Formula; System; Functional; Remark; Log10 of the prefactor of the reaction from the adsorbed state in s⁻¹ (250 °C); Log10 of the rate constant of the reaction from the adsorbed state in s⁻¹ (250 °C)
Ru(0001) (clean surface); "reaction HfCp(NMe2)3 → Hf(C5H5)(NMe2)2* + NMe2* (HfCp(NMe2)3 = (cyclopentadienyl)tris(dimethylamido)hafnium) at a full inhibitor layer of butanethiol (bound by BuSH → C4H9S* + ½ H2; 5.7 per nm²), lateral cell area 1.57 nm², under 10 Pa of gas"; transition-state theory on r²SCAN+rVV10; "not checked against measurements; a surface atom is drawn up, over an unknown barrier; from a constrained structure, not a true saddle; the inhibitors move aside, over an unknown barrier; with estimated vibrations"; 8.4; -69.0